First-principles data

Compound & Space group & System & Method & Remark & Result & measured \\
\hline
IrBaSiO$_6$ & P312, #149 & - & DFT-LDA & - & D(E) averaged from about 0.2 eV below to about 0.2 eV above E$_F$ 0.758 states/eV per atom; spin polarization P close to the Fermi level 15.21 %; largest single-site spin moment (m$_{max}$) 0.355 μB & - \\
Cu2Sb-type AlMnGe & - & ε = +1% along [100], all other strain components zero & HSE06 hybrid DFT & - & D(E) averaged from about 0.2 eV below to about 0.2 eV above E$_F$ 0.257 states/eV per atom; spin polarization P close to the Fermi level -9.62 %; largest single-site spin moment (m$_{max}$) 3.871 μB & unstrained AlMnGe (Cu2Sb type, P4/nmm): ordered moment = 1.7 μB (for Mn, M(I) site) \\
ordered Hf$_{0.5}$Zr$_{0.5}$Si & P4/mmm, #123 & +3% axial strain in the [100] direction & SCAN & - & D(E) averaged from about 0.2 eV below to about 0.2 eV above E$_F$ 0.202 states/eV per atom; average electron speed at the Fermi level 4.233 10⁵ m/s; strain energy 4.101 meV per atom; uniaxial stress (tension positive) 2.475 GPa & - \\
AlAg$_7$ & Fmmm, #69 & shear strain of +4.5% between the [010] and [100] directions & HSE06 hybrid DFT & - & D(E) averaged from about 0.2 eV below to about 0.2 eV above E$_F$ 0.218 states/eV per atom; strain energy 4.956 meV per atom; shear stress 1.944 GPa & - \\
Sr3MgO & Pm-3m & - & r2SCAN meta-GGA & - & D(E) averaged from about 0.2 eV below to about 0.2 eV above E$_F$ 0.705 states/eV per atom & - \\
AlZnY & P6$_3$/mmc, #194 & under biaxial strain of -3.6% in the (0001) plane & HSE06 hybrid DFT & doubtful: the average over energy may be far from the value at the Fermi level itself, and can even change the other way & D(E) averaged from about 0.2 eV below to about 0.2 eV above E$_F$ 0.413 states/eV per atom & - \\
HfWMn4 & F-43m & on the lattice of TiWMn4 & HSE06 hybrid DFT & - & D(E) averaged from about 0.2 eV below to about 0.2 eV above E$_F$ 0.657 states/eV per atom & - \\
fcc Ti & - & - & DFT-LDA & - & D(E) averaged from about 0.2 eV below to about 0.2 eV above E$_F$ 1.586 states/eV per atom; average electron speed at the Fermi level 3.772 10⁵ m/s; Voigt–Reuss–Hill shear modulus 35.48 GPa; Young's modulus (Voigt–Reuss–Hill average) 97.13 GPa; stiffness matrix element C11 147.6 GPa; stiffness matrix element C12 111.2 GPa & Ti (P63/mmc): shear modulus = 42 GPa (293 K), Young's modulus = 103 GPa (in compression) \\
Pd2NiIn & P4/mmm & on the lattice of Pd2AuIn & HSE06 hybrid DFT & - & D(E) averaged from about 0.2 eV below to about 0.2 eV above E$_F$ 0.543 states/eV per atom; spin polarization P close to the Fermi level -64.71 %; Voigt–Reuss–Hill shear modulus 39.43 GPa; Young's modulus (Voigt–Reuss–Hill average) 103.6 GPa; stiffness matrix element C11 142.3 GPa; stiffness matrix element C12 60.67 GPa & - \\
Ti5Rh & C2/m & - & r2SCAN meta-GGA & - & D(E) averaged from about 0.2 eV below to about 0.2 eV above E$_F$ 1.331 states/eV per atom & - \\
PtCoBa$_2$N & P4/mmm, #123 & - & TM & not the ground state; doubtful & D(E) averaged from about 0.2 eV below to about 0.2 eV above E$_F$ 0.450 states/eV per atom & - \\
NbCo & Pm-3m, #221 & at the lattice parameters of CoV & HSE06 hybrid DFT & - & D(E) averaged from about 0.2 eV below to about 0.2 eV above E$_F$ 0.263 states/eV per atom; spin polarization P close to the Fermi level 18.25 %; largest single-site spin moment (m$_{max}$) 1.650 μB & - \\